Calculated properties

R3m InGaZnO<sub>4</sub> with 11.1% of the In atoms replaced by Ti (1.4×10²¹ cm⁻³), gallium and zinc occupying different crystal layers, neutral dopant superlattice, r2SCAN cell parameters of the undoped host, SOC excluded
functional: LAK on r2SCAN geometries
remark: the same calculation in HSE06 missed its lab check; its carriers are neither clearly free nor bound
calculated change in E<sub>g</sub> with doping (host-like valence edge to host-like conduction edge): 0.087 eV

gas-phase reaction [GaMe2(NMe2)]2 → 2 GaMe2(NMe2)
functional: a collision-limit estimate on r2SCAN-D4//PBE0-D3(BJ)
remark: not checked against measurements
log10 of an upper bound on the high-pressure rate constant in s⁻¹ at 200 °C: 0.5
log10 of an upper bound on the high-pressure rate constant in s⁻¹ at 300 °C: 3.9
log10 of an upper bound on the high-pressure rate constant in s⁻¹ at 400 °C: 6.2

Ga single atom on defective free-standing 1H-WSe<sub>2</sub> monolayer with one missing W atom
functional: RPBE on r2SCAN+rVV10 geometries
remark: the same calculation in r2SCAN+rVV10 missed its lab check
binding energy at the most stable site, relative to the free atom (positive = bound): 3.59 eV
energy relative to an adatom on the pristine sheet at its deepest site: -3.40 eV

gas-phase dissociative electron attachment e⁻ + Ta(NtBu)F2 → Ta(NtBu)F + F⁻
functional: ωB97M-V//ωB97X-D3(BJ)
remark: not checked against measurements; spin-contaminated
thermochemical threshold E<sub>th</sub>(0 K): 3.23 eV

gas-phase abstraction from TaBr<sub>5</sub> by CH<sub>3</sub> to form TaBr<sub>4</sub> and CH<sub>3</sub>Br
functional: ωB97X-D3(BJ)
Hirshfeld charge of Ta in the first product: 0.42 e
C-Br distance (new bond, second product): 1.93 Å
Mayer bond order of the new C-Br bond in the second product: 1.00
Hirshfeld charge on C in the second product: -0.10 e

a 2-atom Ni cluster on monolayer MoS2, unreacted with the surface
functional: HSE06+D3(BJ)//r2SCAN+rVV10
remark: the same calculation in r2SCAN+rVV10 missed its lab check; the program warned about an electronic state
energy of the heaped or upright form less the flat-lying form: 1.16 eV

the aqueous cleavage of the Si-N bond of SiF3-N(SiH3)2 (a cluster model of silicon nitride) by acid hydrolysis with H3O⁺, 3 further explicit waters, etchant at 1 mol/L, associative path
functional: ωB97M-V/SMD//B3LYP-D4
remark: this method missed its lab check; in ωB97M-V/SMD it lies below a neighboring minimum, so is no barrier from that side
ΔG(TS2, 2 H transfers) vs. separated reactants at 25 °C: 57.9 kJ/mol

gas-phase DEA reaction SiHClBr<sub>2</sub> + e⁻ → SiHBr<sub>2</sub>⁻ + Cl
functional: CCSD(T)//ωB97X-D3(BJ)
remark: not checked against measurements
thermochemical threshold E<sub>th</sub>(0 K): 2.03 eV

gas-phase ion-pair formation e⁻ + IrMe(CO)2 → Ir(CO)2⁻ + CH3⁺ + e⁻
functional: CCSD(T)//ωB97X-D3(BJ)
remark: not checked against measurements
thermochemical threshold E<sub>th</sub>(0 K): 10.02 eV

the gas-phase dissociative ionization e⁻ + SiEt2Cl → SiEt2⁺ + Cl + 2 e⁻
functional: PBE0-D3(BJ)//ωB97X-D3(BJ)
remark: not checked against measurements
thermochemical threshold E<sub>th</sub>(0 K): 11.29 eV

gaseous MoH2Cl3⁺, triplet, rearranged, cation of: trichlorodihydridomolybdenum
functional: ωB97X-D3(BJ)
net Hirshfeld charge on the Mo atom: 0.78 e
q<sub>Hirshfeld</sub> per H atom: 0.10 e
q<sub>Hirshfeld</sub> per Cl atom: 0.01 e
Hirshfeld atomic spin population of molybdenum: 1.47
Hirshfeld spin population per H atom: 0.03
Hirshfeld spin population per Cl atom: 0.15

N dangling bond (backed by two Si) near the interface of SiO2 on Si3N4 (model 2), 1.2 angstroms inside the Si<sub>3</sub>N<sub>4</sub> (amorphous) from interface 2
functional: HISS
remark: one site in one model; the same calculation in HSE06 missed its lab check
0/-1 CTL referenced to the VBM of amorphous Si<sub>3</sub>N<sub>4</sub>: 2.13 eV